{"compound": "film of Si2N2O(110) [Cmc2_1] on GeAsSe(001) [Pnna]", "method": "r2SCAN+rVV10 with HSE06 band edges", "valence offset (film less substrate) [eV]": -0.36, "conduction offset (film less substrate) [eV]": 4.01}
{"compound": "Fm-3m CaSe(100) on I-42m Cu2ZnSiTe4(001)", "method": "r2SCAN+rVV10", "work of separation [J/m²]": 0.68, "shortest distance across [Å]": 2.41, "interface dipole [eV]": -0.77}